DFT results

dissociative electron ionisation of an isolated SiF2I molecule giving neutral SiFI, F⁺ and 2 outgoing electrons | CCSD(T)//ωB97X-D3(BJ) (remark: not checked against measurements) | minimum energy thermochemically required for the reaction at 0 K 21.99 eV
amorphous In-Ga-Zn oxide (In:Ga:Zn = 2:1:2), O atom (neighbours Ga at 1.84 Å (which has 3 O), In at 2.12 Å (4 O), In at 2.23 Å (6 O); 3.05 Å from the defect) at an O vacancy (charge +1; the missing O was bonded to 2 In, 1 Ga and 1 Zn; nearest metals Ga at 1.8 Å, Zn at 1.9 Å, In at 2.7 Å, In at 2.7 Å and Zn at 3.3 Å) | DFT (r2SCAN) (remark: a learned potential made the glass; this form is never the stable one in HSE06) | s-channel spin population in the atom's projector augmented-wave sphere 0.005 electrons | p-orbital spin population in the atom's PAW sphere 0.056 electrons
the reaction CH2N* → HCN* + H* on Al-terminated θ-CuAl2(001) | harmonic transition-state theory on optB88-vdW//rev-vdW-DF2 (remark: the same calculation in rev-vdW-DF2 missed its lab check on barriers; the surface itself rearranges) | decadic logarithm of the forward rate coefficient in s⁻¹ at 200 °C 2.0 | decadic logarithm of the forward rate coefficient in s⁻¹ at 300 °C 4.0 | decadic logarithm of the forward rate coefficient in s⁻¹ at 400 °C 5.4 | log₁₀(k_−1/s⁻¹), reverse step, per site with θ = 1 for each reacting adsorbate, T = 300 °C 9.1
Li2Sr3 in P4_2/mnm, No. 136, r2SCAN-relaxed structure | r²SCAN + Boltzmann transport with a constant mean free path (remark: not checked against measurements; the structure isn't fully relaxed) | three-axis average of the transverse orbital MR at a field-mean free path product of 100 T nm 9.3 % | three-axis average of the transverse orbital MR at a field-mean free path product of 1000 T nm 150 % | orbital contribution to the longitudinal magnetoresistance at Bλ = 100 T nm, averaged over x, y and z 5.7 % | orbital contribution to the longitudinal magnetoresistance at Bλ = 1000 T nm, averaged over x, y and z 51 %
polar orthorhombic (Pca21) Hf0.5Zr0.5O2 with Ga on 6.25% of the cation sites and F on 3.12% of the anion sites, unstressed, disorder represented by a single Hf15Zr15Ga2O62F2 quasirandom cell | r²SCAN+rVV10 | V/N_cation 33.44 Å³ | average polar distortion amplitude per anion, measured from the fluorite positions 0.257 Å
titanium monosilicide (TiSi) in Pnma, No. 62, freestanding [100]-oriented nanowire, 0.42 nm in diameter,, 6-atom Ti3Si3 repeat unit, axial transport at 300 K | PBEsol on rescaled r²SCAN geometries (remark: not checked against measurements; partly reconstructed from the ideal cut; gapped, so only thermal carriers conduct and the value is very unsure) | ballistic conductance Gb 0.0272 G₀ | specific ballistic conductance Gb/A 0.0157 ×10¹⁵ S/m² | ballistic conductance per area normalized to the bulk value 0.0618 | conductivity relative to bulk at the same constant relaxation time 0.0195
isolated neutral Fe–Cu atom pair, lowest state found, head-on (180° c.m. scattering), c.m. energies | scalar-relativistic PBE0 (remark: not checked against measurements) | internuclear separation at closest approach for E = 1000 eV 0.525 Å | internuclear separation at closest approach for E = 3000 eV 0.3735 Å
quartz (silicon dioxide) in P3_221, No. 154, (V_Si + V_O) complex, charge +1, spin 1/2, about C1 symmetry, nucleus: Si with 4 O at 1.58 to 1.89 Å, 2.84 Å from the atom with the most spin | PBEsol on HSE06 geometries (remark: this charge is never the stable one) | spin density integrated over the atom's Voronoi cell 0.000 electrons
SiH3SiHSiH3 adsorbed on Si/Ti-terminated C54-TiSi2(131) (axes a < b < c) | rev-vdW-DF2 | total net Bader charge summed over the adsorbate atoms -1.06 e | work function change upon adsorption at one adsorbate per 1.11 nm² 0.27 eV | harmonic ν_max of the adsorbate 2113 cm-1
a free-standing (010) film of 6 cation layers cut from polar orthorhombic (Pca21) HfO2, polar axis c, with 1 × (3 O replaced by 2 N) on each face per 26 Å² cell | r²SCAN+rVV10 (remark: not checked against measurements) | mid-film polar off-centering as a proportion of bulk, measured along the bulk off-centering direction 97 % | modulus of the in-plane polar displacement uIP (cations relative to anions, slab centre) 0.280 Å | out-of-plane polar displacement of cations relative to anions at the film centre (magnitude) 0.000 Å
YNi4P2 in P4_2/mnm, No. 136, r2SCAN-relaxed structure | r²SCAN + spin-orbit coupling + Boltzmann transport with a constant mean free path (remark: the same calculation in r2SCAN missed its lab check) | weak-field ordinary Hall coefficient at 295 K with the magnetic field along the a axis 1.08 ×10⁻¹⁰ m³/C | ordinary part of the weak-field Hall coefficient at 295 K for H//c (RH < 0 if electron-like) 6.50 ×10⁻¹⁰ m³/C | ordinary Hall effect (OHE) coefficient averaged over orientations at 295 K (weak field, negative for electrons) 2.89 ×10⁻¹⁰ m³/C
gaseous La(NEtMe)3 | PBE0-D3(BJ) | shortest La-N bond length (center to ligand) 2.275 Å | longest La-N bond length, centre to ligand 2.285 Å | q(La) of the central atom, IAO 1.05 e | QTAIM atomic charge q(La) at the central atom 1.98 e
pseudomorphic Au/Ta(110), 2 ML coverage | r²SCAN+rVV10 | Φ 4.90 eV | nearest-neighbor distance from the first layer to substrate Ta 2.80 Å | QTAIM (Bader) charge per atom of the first layer -0.41 e | size of the outermost atomic layer's Hirshfeld spin moment, per atom 0.00 μ_B | d-band center of the topmost atomic layer (EF = 0) -3.67 eV
Sn on In's site beside a vacancy of Se in free-standing monolayer InSe | dielectric-dependent range-separated hybrid r²SCAN (remark: such values missed their lab check) | donor level (+1/0) above Ev 1.59 eV | donor level (+1/0) below Ec 1.59 eV | (+1/0) charge transition level relative to the vacuum level -5.36 eV | acceptor level (0/-1) above Ev 2.13 eV | acceptor level (0/-1) below Ec 1.05 eV | (0/-1) charge transition level relative to the vacuum level -4.82 eV
polar orthorhombic (Pca21) Hf0.5Zr0.5O2 with Ba on 6.25% of the cation sites and compensating vacancies on 3.12% of the O sites, (001) film at +2% biaxial strain, one quasi-random Hf15Zr15Ba2O62 cell | DFT-PBEsol (remark: not checked against measurements) | one third of the trace of the static dielectric tensor at fixed strain 28.5 | εzz^S (static, z along the film normal) 29.9 | mean optical dielectric constant 5.23 | κ along the long axis a (static, fixed strain) 25.5 | ε22(0), electronic plus ionic, at fixed strain 30.0 | clamped static relative permittivity along the polar axis c 29.9
α-In2Se3 bilayer with outward-facing fourfold-coordinated sides along the AbBcA BaCcB → AbBcA CbAaC sliding path, out-of-plane pressure of 8 GPa, stacking labeled bottom to top, anions in uppercase | DFT (LDA) (remark: not checked against measurements; rough, as the gap is nearly or fully closed; a layer's own planes slip at some shifts, so it may keep its form only by symmetry; the stacking is a saddle in r2SCAN+rVV10 once the layers' own planes may shear) | change in the electrostatic potential discontinuity, top-side minus bottom-side vacuum -173.7 mV | 2D ferroelectric polarization (half the magnitude of the out-of-plane dipole change per area on switching) 0.769 pC/m
Mo(110) slab with a p(2×1) array of O adatoms in threefold-coordinated hollows (½ monolayer), C atom (bonded to 3 H and In; C-In 2.22 Å) of intact adsorbed InMe3, adsorption density 0.89 nm⁻² | PBEsol ΔSCF on r²SCAN+rVV10 geometries (remark: its lab check passed, but had no case like this; at best metastable, as a reacted form is lower) | binding energy of the C 1s photoemission line (zero at the Fermi level, calibrated using one measured line) 282.75 eV
amorphous InGaZnO4, 11 O atoms (those within 4 Å of the defect) at an O vacancy (charge 0; the missing O was bonded to 2 Ga and 1 Zn; nearest metals Ga at 1.4 Å, Ga at 1.5 Å, Zn at 2.8 Å, In at 2.9 Å and In at 3.4 Å) | DFT (r2SCAN) (remark: not checked against measurements; a learned potential made the glass; includes a lasting rearrangement of the glass) | average defect-induced change in the initial-state O 1s binding energy of the same atoms -0.10 eV
a-In–Ga–Zn–O with cation ratio In:Ga:Zn = 5:1:6, In atom (bonded to 5 O and 1 H; to 5 O without the defect; 2.13 Å from the defect) at an O vacancy holding two H (charge 0; as two H on metals; the missing O was bonded to 1 In, 1 Ga and 1 Zn; nearest metals Zn at 1.9 Å, Ga at 1.9 Å, In at 2.3 Å, Zn at 3.4 Å and Zn at 3.5 Å) | LAK on r²SCAN geometries (remark: such values missed their lab check, which had only other elements; a learned potential made the glass) | ¹¹⁵In quadrupolar coupling constant C_Q -170 MHz
single W atom on freestanding graphene with a divacancy whose 4 edge carbons each bind a single H | HSE06+rVV10 on r²SCAN+rVV10 geometries (remark: the same calculation in r2SCAN+rVV10 missed its lab check) | ETS (through-sheet penetration, free atom = 0) 0.18 eV | energy relative to an adatom on the pristine sheet at the transition state for passing through 0.73 eV
gas-phase dissociative electron attachment e⁻ + WO2(NMe2) → WO(NMe2)⁻ + O | ωB97M-V//ωB97X-D3(BJ) (remark: not checked against measurements; a ground state's spin is unsure) | minimum energy thermochemically required for the reaction at 0 K 6.20 eV
aqueous oxidation of the Si-Si bond of SiH-Si at a corner of a ten-atom cage cut from silicon and capped with H, as on a (111) face (a cluster model of silicon) by H2O2, microsolvated by 3 additional waters, 1 mol/L etchant, concerted oxidation | B3LYP-D4/C-PCM (remark: this method missed its lab check) | free energy rise between the two structures that determine the ωB97M-V barrier (25 °C) 131.8 kJ mol⁻¹
tetragonal (P42/nmc) Hf0.5Zr0.5O2 with Gd on 12.5% of the cation sites and compensating vacancies on 3.12% of the O sites, clamped to the polar phase's (001) plane at +2% biaxial strain, in its own lowest orientation, one quasi-random Hf14Zr14Gd4O62 cell | DFT-PBEsol (remark: the same calculation in r2SCAN+rVV10 missed its lab check; the tetragonal cell is distorted, and is tetragonal only on average) | one third of the trace of the static dielectric tensor at fixed strain 31.1 | zero-frequency out-of-plane permittivity, strain-clamped, with in-plane fourfold axis 32.4 | lowest principal static dielectric constant at constant strain 25.3 | middle principal static relative permittivity at fixed strain 30.8 | ε_max^S (static, largest principal value) 37.2
zinc-blende SiGe in F-43m, Ga on Si's site next to Sb on Si's site, an ordered alloy, charge 0, atom: Ge with 2 Si at 2.38 Å, 1 Ga at 2.41 Å and 1 Sb at 2.61 Å, 2.4 Å from the defect | r²SCAN ΔSCF (remark: such values missed their lab check; one k-point can split like atoms by about 0.3 eV) | ΔEB(Ge 2p) relative to the perfect crystal -0.09 eV | initial-state Ge 2p binding-energy shift with respect to the pristine crystal -0.05 eV | final-state contribution to the Ge 2p core-level shift relative to the perfect crystal -0.04 eV